Simulation summary

Q: What does optB86b-vdW give for an antiparallel bilayer of CdI2-type ZnBr2 with AbC AcB stacking (anion positions in capital letters, lowest atomic plane first) (remark: not checked against measurements)?
A: The computed band gap is 3.29 eV.

Q: What does GGA-PBEsol give for the band of the O-H stretch of OH bonded to three La (7 modes per cell) on hexagonal La2O3(0001) hydroxylated to 10.0 OH groups per nm² (cell area 1.2 nm²) (remark: one of several forms of this termination)?
A: The mean length of the stretching bonds is 0.972 Å.

Q: What does r2SCAN+rVV10 give for a ferroelectric Pca2_1 Hf0.5Zr0.5O2(001) film sandwiched between W(110) electrodes under short-circuit conditions (8-cation-plane ordered-alloy film, bcc W electrodes strained to the film's in-plane lattice, abrupt monodomain model, P referenced to cubic fluorite, top electrode's interfacial plane replaced by Ti, polarization directed away from the top interface) (remark: not checked against measurements)?
A: The out-of-plane zero-field polarization of the structure in the film's middle (counted from cubic fluorite) is 62.3 μC/cm², the electric displacement field in the film's middle is 64.7 μC/cm², the out-of-plane strain in the film's middle (relative to the bulk at the same in-plane lattice) is -0.4 % and the mean out-of-plane polar cation-anion offset in the bulk is 0.29 Å.

Task: estimate the ωB97M-V/SMD//B3LYP-D4 result for the aqueous cleavage of the Si-N bond of Si(NHSiH3)2(NH2)-NH2 (a cluster model of silicon nitride) by water (helped by H3PO4) (3 further explicit waters, etchant at 1 mol/L, associative path) (remark: this method missed its lab check; another of the molecules may react from a side branch more easily; ωB97M-V's Si-N barriers are far below those from measured etch rates).
Answer: gas-phase electronic part of the Gibbs energy barrier at 25 °C 122.9 kJ/mol, continuum solvation part of the Gibbs energy barrier at 25 °C -78.2 kJ/mol, zero-point part of the Gibbs energy barrier at 25 °C 2.7 kJ/mol, thermal enthalpy part of the Gibbs energy barrier at 25 °C -5.0 kJ/mol and entropic (-TΔS) part of the Gibbs energy barrier at 25 °C 8.5 kJ/mol

Q: What does rev-vdW-DF2//r2SCAN+rVV10 give for the reaction Pb(HCOO)* + F* + HCOOH(g) → Pb(HCOO)2* + HF(g) at a top Pb atom (originally bonded to 7 F) on β-PbF2 (111) surface (1.35 nm² surface cell) (remark: not checked against measurements; may include a rearrangement of the surface)?
A: The reaction energy of the ligand's uptake is 0.23 eV.

Q: What does LAK on r2SCAN geometries give for a Ga atom (bonded to 4 O; 3.89 Å from the defect) at an O vacancy holding two H (charge 0; as two H on metals; the missing O was bonded to 2 Ga and 1 Zn; nearest metals Ga at 1.7 Å, Zn at 1.8 Å, Ga at 2.1 Å, Ga at 3.0 Å and Ga at 3.3 Å) in amorphous gallium zinc oxide with an atomic Ga:Zn ratio of 2:1 (remark: such values missed their lab check; a learned potential made the glass)?
A: The quadrupole coupling C_Q of ⁷¹Ga is 9.3 MHz.

Q: What does r2SCAN+rVV10 give for an isolated Rh adatom at the A step of stepped Pt(111) (square microfacet) (remark: this method missed its lab check on barriers; functionals disagree on its spin; the slab's magnetism may be an artefact)?
A: The hopping barrier on the upper terrace is 0.184 eV, the hopping barrier along the step's foot is 0.783 eV, the barrier for descending the step by a hop, from its upper edge is 0.488 eV, the Ehrlich-Schwoebel barrier by a hop (descent saddle less terrace saddle) is 0.130 eV, the barrier for descending the step by exchange, from its upper edge is 0.260 eV and the Ehrlich-Schwoebel barrier by exchange (descent saddle less terrace saddle) is -0.098 eV.

Q: What does LC-ωPBE-D3(BJ)/SMD//B3LYP-D4 give for the Si-N cleavage reaction in silicon nitride wet etching by aqueous OH⁻ (model cluster SiF3-N(SiH3)2) (6 additional explicit H₂O, etchant at 1 mol L⁻¹, alternative pathway (associative) rather than the lowest found) (remark: this method missed its lab check; rough, as a constrained structure stands in for a saddle; ωB97M-V's Si-N barriers are far below those from measured etch rates)?
A: The Gibbs energy barrier at 25 °C (largest rise from the reactants or any minimum reached first) is 72.9 kJ/mol.

Q: What does rev-vdW-DF2 give for the band of the symmetric C-H stretch of CH3 bonded to C (the lower in wavenumber of 2 such; one mode per cell) at the reacting site after the step ZnEt2 → ZnEt* + Et* on bare Ir(111) surface (cell area 1.0 nm²) (remark: such values missed their lab check in r2SCAN+rVV10; the product may have lower forms)?
A: The harmonic wavenumber is 2866 cm-1.

Q: What does binary-encounter-Bethe (BEB) theory on G0W0 levels//ωB97X-D3(BJ) give for gaseous LaOF (name: fluorooxolanthanum) (remark: not checked against measurements)?
A: The total electron-impact ionization cross section at 70 eV is 9.47 Å², the total electron-impact ionization cross section at 100 eV is 9.43 Å², the total electron-impact ionization cross section at 200 eV is 7.82 Å², the total electron-impact ionization cross section at 500 eV is 4.77 Å² and the total electron-impact ionization cross section at 1000 eV is 2.93 Å².

Q: What does r2SCAN+rVV10 on r2SCAN geometries give for one impact of a neutral 25 eV Ar atom on TiN(111), with a full layer of O in the places of the next N (θ_i = 0°, b = 0.46 Å from O at +0.9 Å and 1.34 Å from Ti at 0 Å relative to the top, T_slab = 0 K, at max force on the projectile) (remark: not checked against measurements; one trajectory, not a mean)?
A: The potential energy (relative to the slab at rest and the projectile far away) is 9.63 eV.

Task: estimate the r²SCAN result for MgZnO2 (Pmc2₁) with 6.25% Zr substitution for Mg (1.3×10²¹ cm⁻³) (atomically ordered alloy, neutral dopants on a regular lattice, r2SCAN cell of the dopant-free crystal, SOC off) (remark: the same calculation in HSE06 missed its lab check).
Answer: rise of the absorption edge (undoped host with as many electrons in rigid bands) 1.588 eV, optical effective mass (undoped host with as many electrons in rigid bands) 0.601 m_e and unscreened plasma energy (undoped host with as many electrons in rigid bands) 2.46 eV

Q: What does HSE06 ΔSCF on r2SCAN+rVV10 geometries give for a Si atom (in C3H9Si; bonded to 3 C, and to F of the surface) of reacted SiMe3Cl (split into C3H9Si (on F) and Cl (on Ga)) on fluorinated β-Ga2O3(010), with 2.9 terminal F and 8.7 bridging F per nm² (coverage 0.73 per nm²) (remark: its lab check passed, but had no case like this; the surface is metastable, as it has a lower form; other products may be lower)?
A: The core-level Si 2p3/2 binding energy (from the vacuum level of the adsorbate-free surface, calibrated to one measured line) is 107.55 eV.

Q: What does r²SCAN give for an O atom (bonded to 1 Ga and 3 Zn; 3.21 Å from the defect) at an O vacancy (charge 0; the missing O was bonded to 1 Ga and 3 Zn; nearest metals Ga at 1.6 Å, Zn at 1.6 Å, Zn at 2.1 Å, Zn at 2.4 Å and Ga at 3.4 Å) in amorphous In-Ga-Zn oxide (In:Ga:Zn = 1:3:6) (remark: not checked against measurements; a learned potential made the glass; with the core hole its sign may differ)?
A: The initial-state O 1s binding-energy shift (relative to its element's mean in the defect-free film) is 0.59 eV and the initial-state O 1s binding-energy shift (relative to the same atom without the defect) is -0.09 eV.

Task: estimate the r²SCAN result for an O atom (bonded to 1 In and 2 Ga; 3.17 Å from the defect) at an O vacancy (charge +2; the missing O was bonded to 1 In and 2 Ga; nearest metals Ga at 2.1 Å, In at 2.1 Å, Ga at 2.2 Å, Ga at 2.6 Å and Ga at 3.4 Å) in amorphous In-Ga oxide (In:Ga = 1:2) (remark: not checked against measurements; a learned potential made the glass; without the cell's charged background, about 0.2 eV higher per unit of positive charge; with the core hole its sign may differ).
Answer: initial-state O 1s binding-energy shift (relative to its element's mean in the defect-free film) 0.01 eV and initial-state O 1s binding-energy shift (relative to the same atom without the defect) 0.12 eV

Q: What does ωB97X-D3(BJ) give for the gas-phase abstraction MoH2(EtCp)2 + OH → MoH2(cyclo[C(CH2CH2)CHCHCHCH])(EtCp) + H2O?
A: The Hirshfeld charge on the Mo in the first product is 0.35 e, the O-H distance (new bond in the second product) is 0.96 Å, the O-H Mayer bond order (new bond in the second product) is 1.00 and the Hirshfeld charge on the O in the second product is -0.33 e.